Simulation summary

## trigonal SrCdZnSb2 (P3m1), gap: HSE06, wavelength: 365, period: 100, width: 30, height: 150
an index that was given by hand results
remark: with an index that was given by hand
wire-grid transmittance at 365 nm: 58 %
film's refractive index n at 365 nm: 4.01
film's extinction coefficient k at 365 nm: 2.50

## trigonal SrCaMg4BiSb3 (P3m1)
Meep, on r2SCAN with the gap of HSE06 results
wire-grid transmittance at 365 nm: 58 %